| Crystal | Symmetry | Theory | m$_{h}$* along the heaviest direction [m₀] | Hole DOS mass [m₀] | VB1–VB2 splitting at the VBM [eV] | Closest approach in energy of the top valence band to the next lower band around the VBM [eV] | measured |
|---|---|---|---|---|---|---|---|
| wurtzite zinc oxide | P6$_{3}$mc, hexagonal | r²SCAN | 2.68 | 2.94 | 0.00 | 0.00 | hole mass 0.59 m_e (wurtzite) |